Computed values

## clean (110) facet of W, reaction Mo(CO)6 → Mo(CO)5* + CO* at a full inhibitor layer of ethanethiol (bound by EtSH → C2H5S* + ½ H2; 6.1 per nm²), less one molecule per cell,, supercell area 1.48 nm², p_gas = 10 Pa
transition-state theory on optB88-vdW//r2SCAN+rVV10 results
remark: not checked against measurements; from a constrained structure, not a true saddle; other bonds change too; the inhibitors move aside, over an unknown barrier; the top may be a constrained point on the way into the layer; with estimated vibrations
log10 of the net rate per site in s⁻¹, ignoring competing reactions (150 °C): -0.1
log10 of the net rate per site in s⁻¹, ignoring competing reactions (250 °C): -0.8
log10 of the net rate per site in s⁻¹, ignoring competing reactions (350 °C): -3.0

## amorphous SiO₂ with 4.1 OH/nm², reaction O-H* + MoF6 → O-MoF5* + HF at a full inhibitor layer of (dimethylamino)trimethylsilane (bound by SiMe3(NMe2) + H* → SiC3H9* + C2H7N; 2.8 per nm²), supercell area 1.45 nm², p_gas = 10 Pa
transition-state theory on rev-vdW-DF2//r2SCAN+rVV10 results
remark: not checked against measurements; one patch of a glass that a learned potential made; the slab has a lower form; with estimated vibrations
log10 of the net rate per site in s⁻¹, ignoring competing reactions (250 °C): -16.6
log10 of the net rate per site in s⁻¹, ignoring competing reactions (400 °C): -12.8
log10 of the net rate per site in s⁻¹, ignoring competing reactions (550 °C): -10.2

## NH₂/NH-terminated amorphous Si₃N₄ (4.3 NH₂/nm², 4.3 NH/nm²), reaction N-H* + HfCp(NMe2)3 → N-Hf(C5H5)(NMe2)2* + HNMe2 (HfCp(NMe2)3 = (cyclopentadienyl)tris(dimethylamido)hafnium) at a full inhibitor layer of benzenethiol (bound by PhSH + NH2* → C6H5S* + NH3; 3.4 per nm²), supercell area 1.16 nm², p_gas = 10 Pa
transition-state theory on r2SCAN+rVV10 results
remark: not checked against measurements; from a constrained structure, not a true saddle; its edge-sharing tetrahedra may be unusually reactive; one patch of a glass that a learned potential made; the final products' energy is unknown; the slab has a lower form; with estimated vibrations
log10 of the net rate per site in s⁻¹, ignoring competing reactions (150 °C): -80.6
log10 of the net rate per site in s⁻¹, ignoring competing reactions (250 °C): -66.0
log10 of the net rate per site in s⁻¹, ignoring competing reactions (350 °C): -56.1

## bare Ru(0001), reaction MoO2Cl2 → MoOCl2* + O* at a full inhibitor layer of butylphosphonic acid (bound by BuPO3H2 → PC4H10O3* + ½ H2; 5.7 per nm²), 1.57 nm² cell, gas at 10 Pa
transition-state theory on optB88-vdW//r2SCAN+rVV10 results
remark: not checked against measurements; an inhibitor lifts off the surface, over an unknown barrier; from a constrained structure, not a true saddle; includes a rearrangement of the surface; other bonds change too; the adsorbed precursor is ionized, so this holds only at about one per cell; the inhibitors move aside, over an unknown barrier; the product can fall back, so it assumes a further step that takes 1 s; the reference layer relaxed to a lower form; the top may be a constrained point on the way into the layer; with estimated vibrations
log10 of the net rate per site in s⁻¹, ignoring competing reactions (250 °C): -11.8
log10 of the net rate per site in s⁻¹, ignoring competing reactions (400 °C): -11.6
log10 of the net rate per site in s⁻¹, ignoring competing reactions (550 °C): -12.0

## clean (100)-oriented TiN surface, reaction [C5H7O2]* + Mo(C6H6)2 → [C5H7O2]Mo(C6H6)* + C6H6 at a full inhibitor layer of acetylacetone (enol) (bound by Hacac → C5H7O2* + ½ H2; 3.4 per nm²), less one molecule per cell,, supercell area 1.78 nm², p_gas = 10 Pa
transition-state theory on optB88-vdW//r2SCAN+rVV10 results
remark: not checked against measurements; a structure isn't fully relaxed; from a constrained structure, not a true saddle; its electronic state is in doubt; the top may be a constrained point on the way into the layer; with estimated vibrations
log10 of the net rate per site in s⁻¹, ignoring competing reactions (150 °C): -12.3
log10 of the net rate per site in s⁻¹, ignoring competing reactions (250 °C): -10.0
log10 of the net rate per site in s⁻¹, ignoring competing reactions (350 °C): -8.3

## amorphous Al₂O₃ with 7.2 OH/nm², reaction Mo(CO)6 → Mo(CO)5* + CO at a full inhibitor layer of iodoethane (bound by EtI + H* → C2H5* + HI; 4.5 per nm²), less one molecule per cell,, supercell area 1.11 nm², p_gas = 10 Pa
transition-state theory on r2SCAN+rVV10 results
remark: not checked against measurements; an unconfirmed saddle; one patch of a glass that a learned potential made; the separated products may be too high; the slab has a lower form; with estimated vibrations
log10 of the net rate per site in s⁻¹, ignoring competing reactions (150 °C): -10.2
log10 of the net rate per site in s⁻¹, ignoring competing reactions (250 °C): -8.3
log10 of the net rate per site in s⁻¹, ignoring competing reactions (350 °C): -7.0

## bare amorphous HfO₂ surface, reaction aniline → NHPh* + H* (by N-H scission), supercell area 1.19 nm², p_gas = 10 Pa
transition-state theory on ωB97M-V//r2SCAN+rVV10 results
remark: r2SCAN+rVV10 missed its lab check on sticking probabilities; one patch of a glass that a learned potential made; the product can fall back, so it assumes a further step that takes 1 s
log10 of the net rate per site in s⁻¹, ignoring competing reactions (150 °C): -0.7
log10 of the net rate per site in s⁻¹, ignoring competing reactions (250 °C): -0.4
log10 of the net rate per site in s⁻¹, ignoring competing reactions (350 °C): -0.3
log10 of the net rate per site in s⁻¹, ignoring competing reactions (450 °C): -0.2

## clean (110) facet of Mo, reaction MoF6 → MoF4* + F* + F*, supercell area 1.12 nm², p_gas = 10 Pa
transition-state theory on optB88-vdW//r2SCAN+rVV10 results
remark: r2SCAN+rVV10 missed its lab check on sticking probabilities; an upper limit; no saddle was found
log10 of the net rate per site in s⁻¹, ignoring competing reactions (150 °C): 4.2
log10 of the net rate per site in s⁻¹, ignoring competing reactions (250 °C): 4.2
log10 of the net rate per site in s⁻¹, ignoring competing reactions (350 °C): 4.2
log10 of the net rate per site in s⁻¹, ignoring competing reactions (450 °C): 4.1

## clean (111) facet of Cu, reaction AlMe2(OiPr) → C5H12AlO* + H* (by C-H scission; AlMe2(OiPr) = isopropoxodimethylaluminium) at a full inhibitor layer of butanethiol (bound by BuSH → C4H9S* + ½ H2; 6.1 per nm²), supercell area 1.48 nm², p_gas = 10 Pa
transition-state theory on optB88-vdW//r2SCAN+rVV10 results
remark: not checked against measurements; a surface atom is drawn up, over an unknown barrier; from a constrained structure, not a true saddle; the final products' energy is unknown; with estimated vibrations
log10 of the net rate per site in s⁻¹, ignoring competing reactions (150 °C): -29.4
log10 of the net rate per site in s⁻¹, ignoring competing reactions (250 °C): -24.0
log10 of the net rate per site in s⁻¹, ignoring competing reactions (350 °C): -20.4

## amorphous TiO2 with 4.1 OH per nm², reaction O-H* + MoO2Br2 → O-MoO2Br* + HBr, 1.46 nm² cell, gas at 10 Pa
transition-state theory on rev-vdW-DF2//r2SCAN+rVV10 results
remark: this method missed its lab check on sticking probabilities; a higher saddle may lie on the way; a lower path may exist; one patch of a glass that a learned potential made
log10 of the net rate per site in s⁻¹, ignoring competing reactions (150 °C): 4.2
log10 of the net rate per site in s⁻¹, ignoring competing reactions (250 °C): 4.0
log10 of the net rate per site in s⁻¹, ignoring competing reactions (350 °C): 3.4
log10 of the net rate per site in s⁻¹, ignoring competing reactions (450 °C): 2.9